First-principles data

Formula; Space group; Case; Method; Remark; Result
CuMg3Zn2; Amm2; on the lattice of AgMg3Zn2; r2SCAN meta-GGA; -; "average nearest-neighbor distance 2.755 Å; average nearest-neighbor distance at the 12-coordinate Cu site 2.887 Å"
Fr₂CuAgTiS₄; No. 21; under uniaxial strain of -2% in the [010] direction; r2SCAN meta-GGA; -; "lattice constant a 6.113 Å; length of lattice vector b 13.95 Å; lattice constant c 5.747 Å; crystallographic density Dx 5.378 g/cm3; average nearest-neighbor distance 2.614 Å; d_min(S–first shell) 2.285 Å"
Ta₈AlGaGe₂; No. 89; -; HSE12s; -; mean atomic volume 16.7 Å³/atom
BaZn₂AlGe; No. 44; -; PET-MAD-S 1.6 (machine-learned potential); -; mean atomic volume 21.7 Å³/atom
Mg₂SiGeAs₄; No. 82; -; r2SCAN meta-GGA; -; "crystallographic density Dx 3.884 g/cm3; average nearest-neighbor distance 2.433 Å; lattice constant a 5.934 Å; lattice constant c 10.90 Å; mean interatomic distance between silicon and its 4 nearest neighbouring atoms 2.359 Å; mean interatomic distance between germanium and its 4 nearest neighbouring atoms 2.441 Å"
MnGaSi; I4/mmm; +2% biaxial strain in the (001) plane, other dimensions held; GGA-PBEsol; -; "N(E) within ~0.2 eV of EF 0.652 states/eV per atom; strain energy Es 11.32 meV per atom; mean in-plane stress (negative in compression) 6.639 GPa"
Ba₄CuPdO₆; No. 12; -; GGA-PBEsol; without LO-TO splitting; highest-frequency Γ mode without LO–TO splitting 484 cm^-1
cubic TiF₃; -; -; optB88-vdW; -; "N(E) within ~0.2 eV of EF 0.559 states/eV per atom; ⟨vF⟩ 2.566 10⁵ m/s; spin polarization P close to the Fermi level 99.78 %; maximum local spin moment 0.908 μ_B"